Crystal & Case & Theory & Remark & Result \\
\hline
reaction Al(N(CH3)2)2(CH3)* → Al(N(CH3)2)(CH3)* + N(CH3)2* on Al-terminated D023-ZrAl3(110) & - & rev-vdW-DF2 & - & r(Al···N) of the scissile bond in the transition structure 2.84 angstrom; rigid-slab imaginary frequency at the first-order saddle point, given as a positive number 159 1/cm; net Bader charge on the adsorbate in the activated complex -1.24 e; zero-point energy correction to the forward activation energy -0.05 eV \\
the reaction Al(N(CH3)2)(Me-amd)* → Al(N(CH3)2)* + Me-amd* on Al/Cu-terminated θ-CuAl2(101) & Me-amd: N,N'-dimethylacetamidinate & rev-vdW-DF2 & the saddle has no imaginary mode on a rigid slab & r(Al···N) of the scissile bond in the transition structure 2.31 angstrom; net Bader charge on the adsorbate in the activated complex -0.80 e; zero-point energy correction to the forward activation energy -0.01 eV \\